Calculated properties

| Formula | Symmetry | Case | Functional | Remark | Surface energy σ [J/m²] |
|---|---|---|---|---|---|
| VMo2 | Cmcm | (001) surface, 13.0 Å film | r2SCAN+SOC | - | 3.01 |
| Sr3InAlSi2 | Imm2, no. 44 | (010) surface plane, 9.5-Å-thick slab | PET-OMAD-S (machine-learned potential) | - | 0.68 |
| CdCN2 (cadmium carbodiimide) | R-3m, no. 166 | (10-10) surface plane, 6.1-Å-thick slab | HISS | doubtful: it includes the strain energy of another functional's geometry | 0.71 |
| Heusler TiPd2Al | Fm-3m | (110) surface, 19.7 Å film | optB86b-vdW | doubtful: it includes the strain energy of another functional's geometry | 1.73 |
| LaPdIn4 | Cmcm, no. 63 | (110) surface plane, 13.2-Å-thick slab | PET-OMat-S (machine-learned potential) | - | 0.74 |
| RhPt2Ga2 | P-3m1, no. 164 | (10-10) surface plane, 10.7-Å-thick slab | DFT (LDA) | doubtful: it includes the strain energy of another functional's geometry | 2.28 |
| YIrSi3 | I4mm, no. 107 | (100) surface plane, 8.3-Å-thick slab | MS-PBEl | doubtful: it includes the strain energy of another functional's geometry | 1.29 |
| CoNiCu4 | P3m1, no. 156 | (11-20) surface plane, 7.5-Å-thick slab | AM05 | doubtful: it includes the strain energy of another functional's geometry | 2.57 |
| MgLaNi2Ga2 | P-3m1, no. 164 | (11-20) surface plane, 8.4-Å-thick slab | TM | doubtful: it includes the strain energy of another functional's geometry | 1.54 |
| Ta4Ir | I4/m, no. 87 | (100) surface plane, 10.7-Å-thick slab | DFT-r2SCAN | - | 2.88 |
| Sc4AgCu2Ga | R-3m, no. 166 | (10-10) surface plane, 6.7-Å-thick slab | vdW-DF2 | doubtful: it includes the strain energy of another functional's geometry | 1.27 |
| Rh5Zn4Si | P4/mmm, no. 123 | (110) surface plane, 6.2-Å-thick slab | DFT-r2SCAN | - | 1.86 |